- a Ga dangling bond (backed by three N) with added H near the interface of Si3N4 on the polar faces of GaN, 0.6 Å into the GaN from interface 1, the Ga face, (0001), of GaN against Si3N4: HSE06 (remark: one site in one model; a lower structure may be missing; a form with H as a separate proton is probably lower; not checked against measurements) binding energy (positive if bound) relative to a free H atom (charge 0 before and after) 3.32 eV, binding energy (positive if bound) relative to a free H atom (Fermi level at the VBM of GaN) 0.77 eV